{"compound": "FeCr2S4", "space_group": "Fd-3m", "system": "-0.5% uniaxial strain along [001]", "method": "r²SCAN", "net magnetic moment [μB per atom]": 0.29, "observed": "unstrained FeCr2S4 (spinel, Fd-3m): saturation moment per atom = 0.227 μB"}
{"compound": "hexagonal Co3N", "system": "ε_biax = +0.8% in the (10-10) plane", "method": "PBEsol", "net magnetic moment [μB per atom]": 0.63}
{"compound": "Np2Rh2Sn intermetallic", "space_group": "P4/mbm", "system": "+3% [001] uniaxial strain", "method": "HSE06", "net magnetic moment [μB per atom]": 1.48}
{"compound": "TaMnIr2 intermetallic", "space_group": "Pmmm", "system": "at a pressure of 4 GPa", "method": "MGGAC", "remark": "not the ground state", "net magnetic moment [μB per atom]": 0.00}
{"compound": "Ti6IrCo", "space_group": "I4/mmm", "method": "LDA (VWN)", "net magnetic moment [μB per atom]": 0.06}
{"compound": "Ir5Co7", "space_group": "P3m1", "method": "HSE06", "remark": "not the ground state", "net magnetic moment [μB per atom]": 1.42}
{"compound": "hafnium niobium chromium nitride (HfNbCrN3)", "space_group": "C2/m", "method": "HSE06", "remark": "not the ground state", "net magnetic moment [μB per atom]": 0.44}
{"compound": "AgMnS2", "space_group": "P63/mmc", "system": "on the lattice of AgNiS2", "method": "r²SCAN", "net magnetic moment [μB per atom]": 0.96}
{"compound": "scandium iron sulfide (Sc3FeS6)", "space_group": "R-3", "method": "HSE06", "remark": "doubtful: the run may have ended in a false, metastable or unconverged electronic or spin state", "net magnetic moment [μB per atom]": 0.40}
{"compound": "cesium rubidium manganese oxide (CsRb2MnO4)", "space_group": "I-4", "system": "at the lattice parameters of CsRb2ReO4", "method": "PBEsol+U", "net magnetic moment [μB per atom]": 0.25}
{"compound": "sodium chromium fluoride (NaCrF6)", "space_group": "Fm-3m", "system": "at the lattice parameters of NaMoF6", "method": "MS-PBEl", "net magnetic moment [μB per atom]": 0.12}
{"compound": "Fe", "space_group": "Fm-3m", "system": "+3.6% [001]/[110] shear strain", "method": "rVV10", "net magnetic moment [μB per atom]": 0.89, "observed": "unstrained Fe (phase not stated): saturation moment per atom = 2.2 μB (300 K, bulk value)"}
{"compound": "yttrium manganese carbide (YMnC2)", "space_group": "Cmcm", "system": "90° spin spiral", "method": "r²SCAN", "net magnetic moment [μB per atom]": 0.00}
{"compound": "Ti2Co3Ni2Al3 intermetallic", "space_group": "P4mm", "system": "+4.5% [100] uniaxial strain", "method": "MS0", "net magnetic moment [μB per atom]": 0.36}
{"compound": "Mg4MnSTe4", "space_group": "I-4", "method": "mBEEF", "net magnetic moment [μB per atom]": 0.50}
{"compound": "Fe3Cu intermetallic", "space_group": "Pm-3m", "method": "PBEsol+SOC", "net magnetic moment [μB per atom]": 1.52}
{"compound": "USn intermetallic", "space_group": "R-3m", "system": "under uniaxial strain of +2.4% in the [0001] direction, other dimensions fixed", "method": "PBEsol", "net magnetic moment [μB per atom]": 1.06}
{"compound": "L12 FePt3", "space_group": "Pm-3m", "system": "under uniaxial strain of +1.6% in the [111] direction, other dimensions fixed", "method": "r²SCAN", "remark": "not the ground state", "net magnetic moment [μB per atom]": 1.18, "observed": "unstrained FePt3 (disordered, Fm-3m): saturation moment per atom = 1 μB (disordered by plastic deformation, 24.9 at.% Fe)"}
{"compound": "Ta4ZrFe5 intermetallic", "space_group": "P4/mmm", "system": "at a pressure of 6 GPa", "method": "N12", "net magnetic moment [μB per atom]": 0.35}
{"compound": "tantalum tungsten chromium nitride (TaW4CrN6)", "space_group": "P-6m2", "method": "PBEsol", "net magnetic moment [μB per atom]": 0.04}
{"compound": "Ti2Nb2AgCu5 intermetallic", "space_group": "P4mm", "method": "PBEsol", "net magnetic moment [μB per atom]": 0.05}
{"compound": "CoAuCu3In intermetallic", "space_group": "P3m1", "method": "HSEsol", "net magnetic moment [μB per atom]": 0.32}
{"compound": "Rb2FeF5", "space_group": "P4/mmm", "system": "+3% uniaxial strain along [001]", "method": "LDA+U", "net magnetic moment [μB per atom]": 0.00}
{"compound": "chromium vanadium niobium nitride (CrVNbN3)", "space_group": "I4mm", "method": "HSE06", "remark": "doubtful", "net magnetic moment [μB per atom]": 0.25}
{"compound": "VPd6Au2 intermetallic", "space_group": "C2/m", "method": "WC", "net magnetic moment [μB per atom]": 0.14}
{"compound": "HoCsSe2", "space_group": "R-3m", "method": "AM05+U", "remark": "doubtful: the run may have ended in a false, metastable or unconverged electronic or spin state", "net magnetic moment [μB per atom]": 0.97}
{"compound": "molybdenum niobium vanadium selenide (Mo2NbVSe8)", "space_group": "Pmm2", "method": "r2SCAN+D3(BJ)", "net magnetic moment [μB per atom]": 0.12}
{"compound": "chromium aluminum fluoride (CrAlF6)", "space_group": "P4/mmm", "system": "parallel spins", "method": "r²SCAN", "net magnetic moment [μB per atom]": 0.38}
{"compound": "FeMnPt4Ni4", "space_group": "P4mm", "method": "PBEsol", "remark": "not the ground state", "net magnetic moment [μB per atom]": 0.88}
{"compound": "magnesium vanadium oxide (MgVO3)", "space_group": "R-3", "system": "ferromagnetic configuration", "method": "PBEsol+SOC", "net magnetic moment [μB per atom]": 0.20}
{"compound": "calcium osmium bismuth oxide (Ca2OsBiO6)", "space_group": "R-3", "method": "PBEsol", "net magnetic moment [μB per atom]": 0.29}
{"compound": "L12 VPd3", "system": "ε_biax = +0.5% in the (001) plane", "method": "r²SCAN", "net magnetic moment [μB per atom]": 0.35}